M'-type lutetium orthotantalate, +1.5% (010) biaxial strain / PBEsol / E_onset (α = 10 μm⁻¹): 4.483 eV / R(589 nm): 16.38 % / n(589 nm): 2.360 / absorption index k at 589 nm: 0.000 / n(193 nm): 2.453 / absorption index k at 193 nm: 0.999
orthorhombic Mg4SSe2Te in Ama2 / GW (G0W0 from HSE06) / E_onset (α = 10 μm⁻¹): 5.352 eV / R(589 nm): 12.45 % / n(589 nm): 2.090 / absorption index k at 589 nm: 0.000 / n(193 nm): 3.274 / absorption index k at 193 nm: 1.283
orthorhombic CaAgSb in Pnma, +1% (001) biaxial strain / r2SCAN / E_onset (α = 10 μm⁻¹): 1.579 eV / R(589 nm): 45.03 % / n(589 nm): 4.556 / absorption index k at 589 nm: 1.511 / n(193 nm): 1.313 / absorption index k at 193 nm: 1.686
monoclinic HfZrMo4O16 in C2, -0.5% (001) biaxial strain / r2SCAN / E_onset (α = 10 μm⁻¹): 3.701 eV / R(589 nm): 17.27 % / n(589 nm): 2.422 / absorption index k at 589 nm: 0.000 / n(193 nm): 2.067 / absorption index k at 193 nm: 1.189
thortveitite-type scandium digermanate in C2/m, at a pressure of 6 GPa / BEEF-vdW / E_onset (α = 10 μm⁻¹): 4.914 eV / R(589 nm): 11.14 % / n(589 nm): 2.002 / absorption index k at 589 nm: 0.000 / n(193 nm): 2.312 / absorption index k at 193 nm: 1.036 [measured: Sc2Ge2O7 (C2/m) at ambient pressure: refractive index 1.847]
orthorhombic Sr3ZnO4 in Amm2, with the lattice vectors of Ba3ZnO4 / evGW0@r2SCAN / E_onset (α = 10 μm⁻¹): 4.030 eV / R(589 nm): 8.341 % / n(589 nm): 1.812 / absorption index k at 589 nm: 0.000 / n(193 nm): 2.114 / absorption index k at 193 nm: 0.518
tetragonal MgZnC in P42/mmc / r2SCAN0 / E_onset (α = 10 μm⁻¹): 2.688 eV / R(589 nm): 30.14 % / n(589 nm): 3.425 / absorption index k at 589 nm: 0.172 / n(193 nm): 2.590 / absorption index k at 193 nm: 2.007
orthorhombic SrCu2SiSe4 in I222 / r2SCAN / E_onset (α = 10 μm⁻¹): 2.471 eV / R(589 nm): 26.46 % / n(589 nm): 3.111 / absorption index k at 589 nm: 0.150 / n(193 nm): 2.273 / absorption index k at 193 nm: 1.957
monoclinic gold trichloride in P21/c, [001]–[010] shear strain: +1.5% / OFR2 / E_onset (α = 10 μm⁻¹): 1.694 eV / R(589 nm): 27.79 % / n(589 nm): 2.404 / absorption index k at 589 nm: 1.315 / n(193 nm): 1.790 / absorption index k at 193 nm: 0.316
orthorhombic Pb3S4 in Pbam / HSE06 / E_onset (α = 10 μm⁻¹): 1.790 eV / R(589 nm): 35.82 % / n(589 nm): 3.614 / absorption index k at 589 nm: 1.111 / n(193 nm): 1.332 / absorption index k at 193 nm: 1.956
tetragonal elemental silicon in P42/mnm / PBEsol / E_onset (α = 10 μm⁻¹): 1.934 eV / R(589 nm): 41.67 % / n(589 nm): 4.533 / absorption index k at 589 nm: 0.685 / n(193 nm): 0.841 / absorption index k at 193 nm: 2.663 [measured: Si (Fd-3m): refractive index 3.44 (infrared)]
orthorhombic BeMg2SeTe2 in Imm2, -1.2% (010) biaxial strain / HSE06 / E_onset (α = 10 μm⁻¹): 4.330 eV / R(589 nm): 17.46 % / n(589 nm): 2.436 / absorption index k at 589 nm: 0.000 / n(193 nm): 2.467 / absorption index k at 193 nm: 2.481
rhombohedral KTlPb2Br6 in R3 / r2SCAN / E_onset (α = 10 μm⁻¹): 3.446 eV / R(589 nm): 14.35 % / n(589 nm): 2.220 / absorption index k at 589 nm: 0.000 / n(193 nm): 1.464 / absorption index k at 193 nm: 1.404
monoclinic SrCa4MgSe6 in C2/m / MS-PBEl / E_onset (α = 10 μm⁻¹): 3.644 eV / R(589 nm): 17.64 % / n(589 nm): 2.448 / absorption index k at 589 nm: 0.000 / n(193 nm): 2.254 / absorption index k at 193 nm: 1.780
rhombohedral Cd3HgS4 in R3m / mBJ / E_onset (α = 10 μm⁻¹): 3.359 eV / R(589 nm): 17.04 % / n(589 nm): 2.368 / absorption index k at 589 nm: 0.273 / n(193 nm): 2.732 / absorption index k at 193 nm: 0.859
rhombohedral LiCuPb2Cl6 in R3 / DD-r2SCANH / E_onset (α = 10 μm⁻¹): 4.811 eV / R(589 nm): 10.94 % / n(589 nm): 1.988 / absorption index k at 589 nm: 0.000 / n(193 nm): 2.706 / absorption index k at 193 nm: 0.490
rhombohedral CsICl6 in R-3 / DD-RSH-CAM / E_onset (α = 10 μm⁻¹): 4.523 eV / R(589 nm): 12.03 % / n(589 nm): 2.062 / absorption index k at 589 nm: 0.000 / n(193 nm): 2.925 / absorption index k at 193 nm: 0.817
SrAu2GeTe4 in I222 / r2SCAN (remark: doubtful: it relaxed to a cell whose proportions differ from the given one's by over 8%) / E_onset (α = 10 μm⁻¹): 1.812 eV / R(589 nm): 36.81 % / n(589 nm): 3.874 / absorption index k at 589 nm: 0.876 / n(193 nm): 1.300 / absorption index k at 193 nm: 2.014
trigonal SnPt2S4Se2 in P3m1 / rev-vdW-DF2 / E_onset (α = 10 μm⁻¹): 1.132 eV / R(589 nm): 45.74 % / n(589 nm): 3.882 / absorption index k at 589 nm: 2.188 / n(193 nm): 1.761 / absorption index k at 193 nm: 2.243
orthorhombic Cu2CdSiSe4 in Pmn21 / PBEsol / E_onset (α = 10 μm⁻¹): 2.052 eV / R(589 nm): 33.15 % / n(589 nm): 3.632 / absorption index k at 589 nm: 0.525 / n(193 nm): 1.902 / absorption index k at 193 nm: 1.971
orthorhombic K2CuAgHf2Se6 in Amm2 / PBEsol / E_onset (α = 10 μm⁻¹): 1.862 eV / R(589 nm): 37.26 % / n(589 nm): 3.832 / absorption index k at 589 nm: 1.041 / n(193 nm): 1.919 / absorption index k at 193 nm: 1.547
rhombohedral Li2TaBiO6 in R3 / HSE06 / E_onset (α = 10 μm⁻¹): 3.572 eV / R(589 nm): 15.67 % / n(589 nm): 2.310 / absorption index k at 589 nm: 0.000 / n(193 nm): 2.694 / absorption index k at 193 nm: 0.528
triclinic ZnGa2S2TeSe in P1, +1.6% [001] uniaxial strain / HSE06 / E_onset (α = 10 μm⁻¹): 3.317 eV / R(589 nm): 20.53 % / n(589 nm): 2.657 / absorption index k at 589 nm: 0.000 / n(193 nm): 2.588 / absorption index k at 193 nm: 1.908
monoclinic Cu2SO3 in P21/c, +1.6% (010) biaxial strain / PBEsol / E_onset (α = 10 μm⁻¹): 2.356 eV / R(589 nm): 23.72 % / n(589 nm): 2.865 / absorption index k at 589 nm: 0.291 / n(193 nm): 1.869 / absorption index k at 193 nm: 0.854